Calculations on substitutional indium (In_Hf) near the interface in an amorphous HfO2-on-InGa3Zn2O8 stack, both layers amorphous (5.7 Å from interface 1 in a-HfO2, coordinated by 7 O) with HISS (remark: one site in one model; a metastable level in HSE06; involves a charge at which the stack's own anions bond to each other; the same calculation in HSE06 missed its lab check) yield a (+1/0) charge transition level above the a-InGa3Zn2O8 VBM of 2.77 eV.
Calculations on near-interfacial Ga_i defect in an a-Al2O3/a-InGa3Zn2O8 stack (6.8 Å into the amorphous InGa3Zn2O8 from interface 1, bonded to 4 O at charge +3, bonded to 1 In + 3 O at charge +1) with r2SCAN (remark: one site in one model; one charge is only metastable; includes a wider rearrangement of the stack; not converged with the cell's size; the same calculation in HSE06 missed its lab check) yield a (+3/+2) charge transition level above the a-InGa3Zn2O8 VBM of 3.22 eV.